formula, symmetry, system, theory, harmonic mean of the directional hole effective masses [m0]
MgO (magnesia), "P6_3mc, No. 186", -, LAK, 1.181
ordered Ga0.2Al0.8P, "Imm2, No. 44", -0.5% strain applied along the [010] axis, DFT (LDA), 0.307